Simulation summary

## Rb2LiAgThO4 [Cm, no. 8]
DFT-r2SCAN results
highest Gamma-point phonon wavenumber of the calculated cell: 610.7 cm⁻¹

## RbInBr3 [Imm2]
DFT-r2SCAN results
highest Gamma-point phonon wavenumber of the calculated cell: 230.5 cm⁻¹

## Na2SnCl6 [P-31m, no. 162]
DFT-HSE06 results
highest Gamma-point phonon wavenumber of the calculated cell: 305.6 cm⁻¹

## Pb2CdO2Cl2 [C2/m, no. 12]
r2SCAN+rVV10 results
highest Gamma-point phonon wavenumber of the calculated cell: 478.0 cm⁻¹

## MgCd3Te4 [Amm2, no. 38]
DFT-r2SCAN results
highest Gamma-point phonon wavenumber of the calculated cell: 249.3 cm⁻¹

## LuNbO4 [P4/nbm, no. 125]
DFT-PBEsol results
highest Gamma-point phonon wavenumber of the calculated cell: 770.1 cm⁻¹

## Ag2Cd2I5Cl [Cm, no. 8]
DFT-PBEsol results
highest Gamma-point phonon wavenumber of the calculated cell: 178.2 cm⁻¹

## GaAl3P3As [Pm, no. 6]
PET-OMAD-S (machine-learned potential) results
highest Gamma-point phonon wavenumber of the calculated cell: 424.1 cm⁻¹

## Ba4As9P3 [P1, no. 1]
DFT-HSE06 results
highest Gamma-point phonon wavenumber of the calculated cell: 456.3 cm⁻¹
enthalpy of mixing ΔH_mix from the P21/c end members BaP3 and BaAs3: 1.644 meV/atom

## SrZnAsH [P3m1, no. 156]
DFT-PBEsol results
highest Gamma-point phonon wavenumber of the calculated cell: 1203 cm⁻¹

## Fe3AlGe2 [Cmmm, no. 65]
SevenNet-l3i5 (machine-learned potential) results
highest Gamma-point phonon wavenumber of the calculated cell: 284.7 cm⁻¹

## KLi5F6 [C2/m]
PBEsol+D3(BJ) results
highest Gamma-point phonon wavenumber of the calculated cell: 606.1 cm⁻¹